Q: What does r2SCAN with HSE06 band edges give for a Ca vacancy defect (v$_{\mathrm{Ca}}$) in B$_3$Ca$_5$FO$_9$ (Cm) (site 4b at 0.11 0.38 0.29)?
A: The trap level E$_t$ − E$_v$ (1−/2−) is 1.93 eV and the trap depth E$_c$ − E$_t$ (1−/2−) is 4.11 eV.

Task: estimate the HSE06 result for substitutional K on the Ba site (K$_{\mathrm{Ba}}$) in BaBi$_2$O$_6$ (P$\bar{3}$1m).
Answer: trap level E$_t$ − E$_v$ (1+/1−) 0.94 eV and trap depth E$_c$ − E$_t$ (1+/1−) 1.88 eV

Task: estimate the r2SCAN with HSE06 band edges result for substitutional Mn on the Be site (Mn$_{\mathrm{Be}}$) in Be$_2$N$_3$P (Cmc2$_1$).
Answer: trap level E$_t$ − E$_v$ (2−/3−) 6.14 eV and trap depth E$_c$ − E$_t$ (2−/3−) 0.19 eV

Q: What does HSE06 give for Fe replacing Dy in DyRbS₂ (No. 166) (remark: 4f levels left out)?
A: The trap level E$_t$ − E$_v$ (3+/1+) is 0.06 eV, the trap depth E$_c$ − E$_t$ (3+/1+) is 3.14 eV, the trap level E$_t$ − E$_v$ (1+/0) is 0.06 eV, the trap depth E$_c$ − E$_t$ (1+/0) is 3.13 eV, the trap level E$_t$ − E$_v$ (0/1−) is 1.48 eV and the trap depth E$_c$ − E$_t$ (0/1−) is 1.72 eV.

Task: estimate the HSE06 result for substitutional Te on the As site (Te$_{\mathrm{As}}$) in As$_4$Cd$_2$Si (Pnma) (site 4c at 0.1 0.25 0.96) (remark: further charges may be stable).
Answer: trap level E$_t$ − E$_v$ (1+/0) 0.76 eV and trap depth E$_c$ − E$_t$ (1+/0) 0.02 eV

Task: estimate the HSE06 result for a N vacancy defect (v$_{\mathrm{N}}$) in antiperovskite BiMg$_3$N (remark: further charges may be stable).
Answer: trap level E$_t$ − E$_v$ (2+/1+) 0.04 eV, trap depth E$_c$ − E$_t$ (2+/1+) 1.23 eV, trap level E$_t$ − E$_v$ (1+/0) 1.26 eV and trap depth E$_c$ − E$_t$ (1+/0) 0.00 eV

Task: estimate the r2SCAN with HSE06 band edges result for substitutional N on the S site (N$_{\mathrm{S}}$) in AuKS$_5$ (Ibam) (site 8j at 0.07 0.16 0).
Answer: trap level E$_t$ − E$_v$ (1+/0) 0.97 eV, trap depth E$_c$ − E$_t$ (1+/0) 1.65 eV, trap level E$_t$ − E$_v$ (0/1−) 1.58 eV and trap depth E$_c$ − E$_t$ (0/1−) 1.04 eV

Task: estimate the HSE06 result for a Zn vacancy defect (v$_{\mathrm{Zn}}$) in MgSe$_2$Zn (Pmn2$_1$) (remark: further charges may be stable).
Answer: trap level E$_t$ − E$_v$ (2+/0) 0.73 eV, trap depth E$_c$ − E$_t$ (2+/0) 2.27 eV, trap level E$_t$ − E$_v$ (0/1−) 0.97 eV, trap depth E$_c$ − E$_t$ (0/1−) 2.04 eV, trap level E$_t$ − E$_v$ (1−/2−) 1.12 eV and trap depth E$_c$ − E$_t$ (1−/2−) 1.89 eV

Q: What does HSE06 give for a Nb vacancy defect (v$_{\mathrm{Nb}}$) in ilmenite-type LiNbO$_3$ (R$\bar{3}$)?
A: The trap level E$_t$ − E$_v$ (3+/2+) is 0.98 eV, the trap depth E$_c$ − E$_t$ (3+/2+) is 4.52 eV, the trap level E$_t$ − E$_v$ (0/1−) is 2.72 eV, the trap depth E$_c$ − E$_t$ (0/1−) is 2.78 eV, the trap level E$_t$ − E$_v$ (1−/2−) is 2.87 eV and the trap depth E$_c$ − E$_t$ (1−/2−) is 2.63 eV.

Q: What does HSE06 give for Zn on Se's site in ZnBe2Se3 (Cc) (site 4a at 0.1 0.42 0.37) (remark: further charges may be stable)?
A: The trap level E$_t$ − E$_v$ (2+/1+) is 1.48 eV, the trap depth E$_c$ − E$_t$ (2+/1+) is 2.06 eV, the trap level E$_t$ − E$_v$ (1+/0) is 1.95 eV, the trap depth E$_c$ − E$_t$ (1+/0) is 1.58 eV, the trap level E$_t$ − E$_v$ (0/1−) is 2.52 eV and the trap depth E$_c$ − E$_t$ (0/1−) is 1.01 eV.

Task: estimate the HSE06 result for a Se vacancy defect (v$_{\mathrm{Se}}$) in BeHgSe$_2$ (Pna2$_1$) (site 4a at 0.11 0.15 0.6).
Answer: trap level E$_t$ − E$_v$ (2+/0) 0.94 eV, trap depth E$_c$ − E$_t$ (2+/0) 0.98 eV, trap level E$_t$ − E$_v$ (0/2−) 1.80 eV and trap depth E$_c$ − E$_t$ (0/2−) 0.11 eV

Q: What does r2SCAN with HSE06 band edges give for substitutional C on the N site (C$_{\mathrm{N}}$) in pyrite N$_2$Pt?
A: The trap level E$_t$ − E$_v$ (0/1−) is 0.01 eV and the trap depth E$_c$ − E$_t$ (0/1−) is 2.43 eV.